- α-aluminum oxide (R-3c, No. 167), hydrogen–nitrogen defect pair (H_i–N_O), charge 0, C1 symmetry: RPBE at r2SCAN's lattice distance H···O (to the nearest acceptor that the defect's H faces) 1.859 Å, bond length N-H (at the defect) 1.028 Å
- clean a-InGaZnO4 slab, O atom (bonded to Ru) of intact adsorbed RuO4, coverage 0.86 per nm²: r2SCAN ΔSCF on r2SCAN+rVV10 geometries (remark: not checked against measurements; one small patch, and a learned potential made the glass; less sure, as electrons probably drifted into a level that the hole pulls down) core-level O 1s binding-energy shift (relative to O bonded to Ru in gaseous RuO4) -2.15 eV, final-state (screening) part of the O 1s shift (relative to O bonded to Ru in gaseous RuO4) -2.75 eV
- α-cristobalite SiO2(101) with 4.9 Q³ silanols/nm², surface O atom (bonded to Si, and to Hf of the adsorbate; level with the adsorbate-free surface's top heavy atom; one of 2 alike) beside the adsorbed product of the step O-H* + O-HfCl3* → (O)2HfCl2* + HCl (earlier: HfCl4 binds at O-H and loses Cl as HCl), coverage 0.61 per nm²: PBEsol ΔSCF on r2SCAN+rVV10 geometries (remark: its lab check passed, but had no case like this; the product may have lower forms) core-level O 1s binding energy (from the vacuum level of the adsorbate-free surface, calibrated to one measured line) 537.56 eV, core-level O 1s binding-energy shift (relative to the substrate's own line) -0.38 eV
- isolated neutral Cr–In diatomic system, lowest electronic state found, the interaction energy over the bare nuclei's repulsion: scalar-relativistic r2SCAN (remark: not checked against measurements) screening function (1.2 Å apart) 0.00484, screening function (1.3 Å apart) 0.00348, screening function (1.4 Å apart) 0.00249, screening function (1.5 Å apart) 0.00178, screening function (1.6 Å apart) 0.00127, screening function (1.8 Å apart) 0.000592
- monoclinic hafnia, niobium-on-hafnium substitution (Nb_Hf), charge +1, no free-carrier scattering, 1e20 defects/cm³, averaged over directions: HSE06 (partly with r2SCAN force constants) + T-matrix and Boltzmann transport (remark: the same calculation in r2SCAN missed its lab check on dopants that give free carriers; the defect's scattering is probably a little low; the host's anharmonic force constants fit less well than usual) lattice thermal conductivity at 200 K 19.9 W/(m K), lattice thermal conductivity at 400 K 9.19 W/(m K), lattice thermal conductivity at 600 K 6.19 W/(m K)
- one Cl2 molecule on free-standing monolayer h-BN with a ten-atom hole (two fused rings) whose 8 rim atoms each carry one H, the relaxed defect's two sides differ, and one is called the upper: transition-state theory on rev-vdW-DF2 on r2SCAN+rVV10 geometries (remark: not checked against measurements; the molecule can also react with the sheet; rough, by a factor of ten or more; no tunnelling) log10 of the rate of crossing the barrier through the sheet in s⁻¹ (per opening, from the gas at 1 bar, 25 °C) 3.3, log10 of the rate of crossing the barrier through the sheet in s⁻¹ (per opening, from the gas at 1 bar, 400 °C) 4.5
- gaseous diisopropyltellurium (Te(iPr)2), Te atom (bonded to 2 C), isolated molecule: r2SCAN+rVV10 bond length Te-C 2.18 Å
- (100) crystal plane of beta-phase ZrF4, as a surface, reaction Zr* + 4 F* + 3 Zn(C2H5)2(g) → Zr vacancy + ZrF(C2H5)3(g) + 3 ZnF(C2H5)(g) at a top Zr atom (originally bonded to 6 F), 1.54 nm² cell: HSE06-D3(BJ)//r2SCAN+rVV10 (remark: r2SCAN+rVV10 missed its lab check on which materials etch) overall reaction energy per atom removed 6.73 eV
- orthorhombic IrGe (Pnma, No. 62), r2SCAN structure, axes b < a < c: r²SCAN product ρλ of resistivity and mean free path (constant mean free path, along a) 17.8 ×10⁻¹⁶ Ω m², product ρλ of resistivity and mean free path (constant mean free path, along b) 7.84 ×10⁻¹⁶ Ω m², product ρλ of resistivity and mean free path (constant mean free path, along c) 11.6 ×10⁻¹⁶ Ω m², product ρλ of resistivity and mean free path (constant mean free path, from the conductivity's mean over directions) 11.1 ×10⁻¹⁶ Ω m²
- wurtzite aluminum nitride, palladium-on-aluminum substitution (Pd_Al), neutral, 3 unpaired electrons, 1e20 defects/cm³, averaged over directions: r2SCAN + T-matrix and Boltzmann transport (remark: this method missed its lab check; leaves out scattering by the defect's spin or reorientation) lattice thermal conductivity at 300 K (free paths limited by boundaries to 20 nm) 29.1 W/(m K), lattice thermal conductivity at 300 K (free paths limited by boundaries to 100 nm) 60.3 W/(m K), lattice thermal conductivity at 300 K (free paths limited by boundaries to 1000 nm) 91.9 W/(m K)
- zinc-blende ZnSe (F-43m), interstitial H, charge +1, C3v symmetry, local vibrational mode: the highest of 2, mainly a stretch of Se-H: r²SCAN share of the mode's kinetic energy (on the defect's H) 0.99, angle of the motion from a ⟨111⟩ direction (for the defect's H) 0 degrees
- gaseous SnH2(OMe2), name: (dimethyl ether)dihydridotin: ωB97X-D3(BJ) Sn-H distance (center to ligand) 1.775 Å, Sn-O distance 2.359 Å, H-Sn-H angle 92 degrees, smallest H-Sn-O angle 84 degrees, largest H-Sn-O angle 86 degrees
- H/Si(111) at a coverage of one H on every top-layer Si atom, etch step (*Si)SiH2F + HF(g) + H2O(g) → *SiH + H2O(g) + SiH2F2(g) (HF breaking the last Si-Si back bond, with H2O as the proton's relay), 1.15 nm² cell: rev-vdW-DF2//r2SCAN+rVV10 (remark: not checked against measurements) co-adsorption energy of both molecules before reaction (negative if bound) -0.77 eV, reaction energy (from the separated reactants to the separated products) -1.15 eV, reaction energy (from the separated reactants to the adsorbed products, before desorption) -1.53 eV, desorption energy of both gaseous products 0.38 eV
- monoclinic HfO2(001) on amorphous SiO2, O atom (bonded to 2 Si at 1.61 to 1.62 Å with an angle of 130°; 6.7 Å into the amorphous SiO2 from the interface) in a stack: PBEsol ΔSCF on HSE06 geometries (remark: atoms' shifts narrowly missed their lab check; one small model of the interface; includes this model's interface dipole) core-level O 1s binding-energy shift (relative to the mean line inside the monoclinic HfO2) 1.73 eV, initial-state part of the O 1s shift (relative to the mean line inside the monoclinic HfO2) -0.03 eV, final-state (screening) part of the O 1s shift (relative to the mean line inside the monoclinic HfO2) 1.76 eV
- Si4O5N2 on Si(001), O atom (bonded to 2 Si at 1.68 Å with an angle of 145°; 3.7 Å from the defect's centre; 2.7 Å into the amorphous Si4O5N2 from the interface) at interstitial H (charge +1; 4.9 Å into the amorphous Si4O5N2 from the interface) in a stack: PBEsol ΔSCF on HSE06 geometries (remark: atoms' shifts narrowly missed their lab check; one small model of the interface) core-level O 1s binding-energy shift (relative to the same atom without the defect) 0.43 eV, initial-state part of the O 1s shift (relative to the same atom without the defect) 0.45 eV, final-state (screening) part of the O 1s shift (relative to the same atom without the defect) -0.02 eV
- free-standing 2H-MoS2 monolayer with an adsorbed Ni atom: rev-vdW-DF2 (remark: such values missed their lab check) transition level above valence band (+1/0) -0.18 eV, transition level below conduction band (+1/0) 1.91 eV, transition level relative to the vacuum level (+1/0) -6.34 eV
- gas-phase reaction Hf(NMe2)3(OtBu) → Hf(NMe2)3 + OtBu: PBE0-D3(BJ) Hf-O distance to the leaving ligand in the reactant 1.927 Å, total Wiberg-Mayer bond order to the leaving ligand 0.97, relaxed force constant of the bond that breaks 366 N/m, Bader charge on the leaving ligand in the reactant -0.67 e, electronic dissociation energy to unrelaxed fragments 527 kJ/mol
- 4H-SiC (P63mc), Mg on Si's site, 4H polytype, charge +1, spin 3/2, on the quasi-cubic site of Si, about C3v symmetry, nucleus: C with 4 Si at 1.88 to 1.90 Å, 2.91 Å from the atom with the most spin, mean of 6 alike: r2SCAN on HSE06 geometries (remark: in a test radical the isotropic part was over 25% off the all-electron value) isotropic ¹³C hyperfine coupling a 4.92 MHz, axial ¹³C hyperfine coupling b (A∥ = a + 2b) 2.40 MHz
- hcp ruthenium, migration of the Re_Ru–Vac_Ru pair, path: the lowest for long-range travel: PBEsol (remark: a rival form or path lies close; this method missed its lab check) lowest principal value of the saddle's elastic dipole less the ground state's orientation average (positive if it expands the crystal) 0.8 eV, middle principal value of the saddle's elastic dipole less the ground state's orientation average (positive if it expands the crystal) 1.4 eV, highest principal value of the saddle's elastic dipole less the ground state's orientation average (positive if it expands the crystal) 14.2 eV
- elementary step SiHN(C(CH3)(NCH3))(CH3)* → SiH* + Me-amd* over Si-terminated IrSi(011) in the b < a < c setting, Me-amd: N,N'-dimethylacetamidinate: r2SCAN+rVV10//rev-vdW-DF2 (remark: not checked against measurements) reaction energy (each species adsorbed separately) 0.44 eV
- clean Mo(110) slab, etch step CH3Cl(g) → CH3 (on 3 Mo) + Cl (on 3 Mo) (CH3Cl breaking its C-Cl bond), 1.12 nm² cell: transition-state theory on rev-vdW-DF2//r2SCAN+rVV10 (remark: not checked against measurements; its electronic state is in doubt) log10 of the rate constant of crossing the barrier in s⁻¹ (from the adsorbed state, 25 °C) 11.3
- the reaction acac* → CH3C(O)CHC(CH2)O* + H* on Ni(111), acac: acetylacetonate: rev-vdW-DF2 C-H distance in the transition state (breaking bond) 1.47 Å, magnitude of the transition state's imaginary frequency (rigid slab) 788 cm-1, net Bader charge on the adsorbate in the transition state -0.83 e, zero-point correction to the forward barrier -0.15 eV
- W(110) (clean surface), reaction triazole → C2H3N3* (with its ring open; triazole = 1,2,4-triazole), 1.13 nm² cell: RPBE//r2SCAN+rVV10 (remark: not checked against measurements) reaction energy (from the separated reactants to the adsorbed products, with the surface annealed) -3.09 eV
- Si vacancy in the terminating Si layer of C54-structured TiSi2(111), top atoms shifted to the lowest form found in the cut's own cell, with a the shortest axis and c the longest: RPBE (remark: the same calculation in r2SCAN missed its lab check on pure metals' adatoms; its lowest form is 2 × Si vacancy plus Si adatom; a lower path may exist; a lower form of the defect may exist; the path runs obliquely to this direction) migration barrier (along [-110]) 0.91 eV, activation energy of diffusion, formation plus migration (along [-110], stoichiometric crystal at 300 °C) 1.33 eV, saddle-point energy relative to the unreconstructed defect (along [-110]) 0.75 eV, migration barrier (across [-110]) 0.91 eV, activation energy of diffusion, formation plus migration (across [-110], stoichiometric crystal at 300 °C) 1.33 eV, saddle-point energy relative to the unreconstructed defect (across [-110]) 0.75 eV
- net ALD reaction MoF6(g) + 7/4 Si2H6(g) → MoSi2(s) + 21/4 H2(g) + 3/2 SiF4(g): r2SCAN+rVV10//rev-vdW-DF2 (remark: this method missed its lab check, putting depositions too far uphill) electronic reaction energy -8.82 eV, reaction free energy with each gas at 1 bar (200 °C) -10.80 eV, reaction free energy with each gas at 1 bar (300 °C) -11.18 eV, reaction free energy with each gas at 1 bar (400 °C) -11.56 eV
- Ni at the Rh(111)/α-Al2O3(0001) coincidence interface with Al-terminated α-Al2O3, substituting on the most open Rh site, one solute atom per 0.75 nm², matched at 3:1 surface cells, rotated by 30°, Al2O3 strained by -2.2% and -2.2%: r²SCAN (remark: not checked against measurements; an idealized interface, with no sites tried inside the Al2O3; the cell's two interfaces act on each other across the thin layer; the host has moments that may be an artifact) segregation energy from a substitutional site in bulk Rh (negative if bound) -0.07 eV
- reaction Co(iPr-amd)2(g) + Al(CH3)3(g) → CoAl(s) + 2 CH3CN(g) + 13/2 C2H4(g) + 2 HCN(g) + 9/2 H2(g), iPr-amd: N,N'-diisopropylacetamidinate: RPBE//rev-vdW-DF2 (remark: this method missed its lab check, putting depositions too far uphill) electronic reaction energy 7.48 eV, reaction free energy with each gas at 1 bar (200 °C) -3.22 eV, reaction free energy with each gas at 1 bar (300 °C) -5.11 eV, reaction free energy with each gas at 1 bar (400 °C) -6.99 eV
- adsorbate-free Ag(111) surface, ordered monolayer of the thiol C10H5F17S (R-SH → RS* + ½ H2, R = 1H,1H,2H,2H-perfluorodecyl), 2.32 molecules per nm², 1 per cell: rev-vdW-DF2 (remark: this kind of calculation missed its lab check; without the metal adatoms that real thiolates bind; such tilts were far too large) tilt of the tails from the surface normal 55 degrees
- La,Al-codoped m-Hf0.5Zr0.5O2 (P21/c), 3.12% La and 3.12% Al per cation site, compensating V_O on 1.56% of O sites, stress-free, one quasi-random Hf15Zr15LaAlO63 cell: HSE06 (remark: not checked against measurements) shortest edge of the pseudocubic cell 5.141 Å, middle edge of the pseudocubic cell 5.176 Å, longest edge of the pseudocubic cell 5.323 Å
- free-standing (001) slab of polar orthorhombic (Pca21) ZrO2 with 6 cation layers, polar axis c, with 1 × (OH⁻ added on the positive face and H⁺ added on the negative face) per 27 Å² cell: HSE06 on r2SCAN+rVV10 geometries (remark: not checked against measurements) surface energy (mean of both faces, relative to the crystal and free H2O at 0 K) 1.17 J/m², energy relative to the bulk monoclinic (P21/c) phase and free H2O at 0 K 388.7 meV per cation, energy of the crystal that it was cut from relative to the bulk monoclinic (P21/c) phase 62.7 meV per cation
- S at the coincidence interface of Rh(111) with Ta-terminated WC-type TaN(0001), one solute atom per 1.00 nm², matched at 16:13 surface cells, rotated by 13.9°, TaN strained by 1.5% and 1.5%: r²SCAN (remark: not checked against measurements; an idealized interface, with no sites tried inside the TaN; the host has moments that may be an artifact; the conductor would break within itself first) free-surface segregation energy from a substitutional site in bulk Rh (negative if bound) (solute on the Rh fracture surface) -3.52 eV
- gaseous Mo(OMe)4, name: tetramethoxomolybdenum: ωB97X-D3(BJ) (remark: a ground state's spin is unsure) Hirshfeld charge on the Mo atom 0.72 e, Hirshfeld charge on each methoxo ligand -0.18 e